Calculated properties

We ran r2SCAN on a learned potential's geometries on one additional Ar atom incorporated in an amorphous TaN matrix (averaged over cells) (remark: a learned potential made the glass; too high, as those sites weren't relaxed in DFT) and found that its median ΔE_site of the other sites above the global-minimum site is 5.23 eV.
We ran PBEsol ΔSCF on r2SCAN geometries on a C atom (bonded to 6 Ti at 2.02 to 2.15 Å; 3.0 Å from the defect's centre; 2.1 Å into the electrode from the electrode's other outer plane) at interstitial F (4.1 Å into the electrode from the electrode's outer plane) in a stack of monoclinic HfO2(001) between Ti3AlC(001) electrodes (remark: atoms' shifts narrowly missed their lab check; one small model of the interface; the stack's own moments are left out) and found that its C 1s core-level shift relative to the same atom in the defect-free structure is 0.07 eV, its initial-state component of the C 1s CLS vs. the same atom in the defect-free cell is 0.07 eV and its C 1s ΔBE, final-state part (with defect minus without, same atom) is 0.00 eV.
When an N atom (bonded to 2 C and Si, and to Ta of the surface) of intact adsorbed SiMe3(NMe2) on clean (110) surface of tantalum (coverage 0.81 × 10¹⁴ cm⁻²) is calculated with RPBE ΔSCF on r2SCAN+rVV10 geometries (remark: not checked against measurements), the core-level N 1s binding-energy shift (relative to N bonded to 2 C and Si in gaseous SiMe3(NMe2), after adding the adsorbate-free surface's work function) is 0.67 eV.
When a Ca substitutional on Ga in beta-gallium oxide in C2/m (charge +1, spin 1, on the Ga site with 6 O at a mean 2.00 Å, about C1 symmetry, nucleus: O with 2 Ga at 1.91 to 2.06 Å and 1 Ca at 2.31 Å, with the most spin) is calculated with r2SCAN on HSE06 geometries (remark: in a test radical the isotropic part was over 25% off the all-electron value), the isotropic ¹⁷O hyperfine constant A_iso is -46.1 MHz and the axial component of the ¹⁷O hyperfine tensor, (A∥ − A_iso)/2 is -52.5 MHz.
When the reaction CH3CH2CH2CH* → CH3CH2CH2C* + H* on Mo/Si-terminated tetragonal MoSi2(110) is calculated with harmonic transition-state theory on optB88-vdW//rev-vdW-DF2 (remark: the same calculation in rev-vdW-DF2 missed its lab check on barriers), the log10 of the rate constant of the forward reaction in s⁻¹ at 200 °C is 11.5, the log10 of the rate constant of the forward reaction in s⁻¹ at 300 °C is 11.8, the log10 of the rate constant of the forward reaction in s⁻¹ at 400 °C is 12.1 and the log10 of the reverse rate constant in s⁻¹ at 300 °C, per site at unit coverages is 6.7.
We ran LAK on r2SCAN geometries on an O atom (bonded to 3 Ga; 2.83 Å from the defect) at an O vacancy (charge +2; the missing O was bonded to 3 Ga; nearest metals Ga at 1.8 Å, Ga at 1.9 Å, Ga at 3.3 Å, Ga at 3.5 Å and Ga at 3.6 Å) in amorphous indium gallium oxide with an atomic In:Ga ratio of 1:5 (remark: such values missed their lab check; a learned potential made the glass; includes a lasting rearrangement of the glass) and found that its C_Q(¹⁷O) is 4.33 MHz.
We ran HISS on amorphous indium gallium zinc oxide (In:Ga:Zn = 2:2:1 in atomic ratio) with interstitial hydrogen (simulation cell of 168 atoms, sample ID 4) (remark: a learned potential made the glass; the activation energy is too high, to judge by measurements) and found that its long-range migration barrier from the lowest-energy site, charge state +1 is 1.30 eV.
We ran HSE06 on r2SCAN+rVV10 geometries on polar orthorhombic (Pca21) HfO2 with Tb on 6.25% of the cation sites and compensating vacancies on 1.56% of the O sites (stress-free, one quasi-random Hf30Tb2O63 cell, lowest unconstrained path found for polarization reversal in 32 formula units) (remark: not checked against measurements) and found that its ΔE_sw (switching barrier) is 60.7 meV per formula unit.
We ran DFT-PBEsol on the band of the antisymmetric Si-O stretch of O bonded to two Si (one mode per cell) at the reacting site before the step O-SiMe3* + [AlMe2(OiPr)]2 → O-Al2Me3(OiPr)2* + SiMe4 (earlier: SiMe3(NMe2) binds at O-H and loses NMe2 as HNMe2) on α-cristobalite SiO2(101) with 4.9 single silanols per nm² (1.6 nm² cell) (remark: not checked against measurements) and found that its infrared band strength per cell for out-of-plane polarisation is 340 km/mol.
When molybdenum atoms randomly occupying tantalum lattice sites in trigonal ditantalum nitride (Ta2N) in P-3m1 (12.1 defects per 100 lattice sites, i.e. 18% of the Ta sublattice) is calculated with DFT-PBEsol, the volume change relative to the perfect crystal with the same number of lattice sites (uncertainty at least 0.5 percentage points) is -1.5 %.
When Rh on Si's site in 4H-SiC in P63mc (4H polytype, charge 0, spin 1/2, on the hexagonal site of Si, about Cs symmetry, nucleus: C with 3 Si at 1.84 to 1.85 Å and 1 Rh at 2.06 Å, 2.06 Å from the atom with the most spin) is calculated with DFT-HSE06, the A(¹³C) principal value (smallest in magnitude) is 30.9 MHz, the ¹³C hyperfine principal value A_2 (intermediate in magnitude) is 30.9 MHz, the largest-magnitude principal value of the ¹³C hyperfine tensor is 82.2 MHz and the core-polarization contribution to the ¹³C isotropic hyperfine coupling constant is -18.6 MHz.
We ran rev-vdW-DF2 with HSE06 band edges on Nb on Ga's site in luzonite Ga3AlAs4 in P-43m (an ordered alloy, with the pure elements as reservoirs) (remark: not checked against measurements) and found that its defect formation energy with E_F halfway between the VBM and CBM is 2.19 eV and its equilibrium charge state for a mid-gap Fermi level is 0.00 e.
We ran r2SCAN+rVV10 on the etch step (*O)Si(OH)3 + H2O(g) + H2O(g) → *OH + H2O(g) + Si(OH)4(g) (H2O breaking the last Si-O back bond, with a second H2O as the proton's relay; once the site has reacted with 2 H2O) on amorphous Si2N2O surface bearing 1.7 NH2 groups, 3.4 OH groups and 3.4 NH groups per square nanometer (initial d(Si-O) = 1.62, 1.63, 1.63, 1.68 Å at the reacting Si, 1.68 Å bond broken, cell area 1.18 nm²) (remark: not checked against measurements; its edge-sharing tetrahedra may be unusually reactive; one patch of a glass that a learned potential made; one site of one small amorphous model; the surface is metastable, as it has a lower form) and found that its reaction energy ΔE_r (free reactants → free products) is -0.94 eV, its final-state energy relative to the separated reactants (products still adsorbed) is -2.32 eV and its total desorption energy of the two gaseous products is 1.39 eV.
We ran DFT-r2SCAN on an ordered alloy with silicon at a site fraction x = 1/8 on the indium sublattice of indium phosphide (InP) in F-43m (cell formula In7SiP8, SG F-43m, charge 0) (remark: good to about 1 Å³) and found that its solute-induced change in volume ΔV per atom of silicon, referenced to the pure matrix is -11.3 Å^3.
When the hydrolytic cleavage of the Si–O bond in aqueous Si(OH)3-OH (no additional explicit waters, 1 M etchant, associative pathway) is calculated with r2SCAN-D4/SMD//B3LYP-D4 (remark: this method missed its lab check), the Δ‡G at 25 °C (greatest increase from the reactants or any preceding local minimum) is 130.5 kJ mol⁻¹ and the log10(k_Eyring/s⁻¹) per bond at 25 °C in pure water is -10.1.
When O interstitial near the m-HfO2(001)/a-SiO2 interface (6.3 Å into the monoclinic HfO2 from interface 1, bonded to 3 Hf + 1 O at charge +2, bonded to 3 Hf at charge -2) is calculated with DFT-HSE06 (remark: one site in one model; this method missed its lab check), the U_eff (q = +1) is -0.62 eV and the U_eff (q = 0) is 1.45 eV.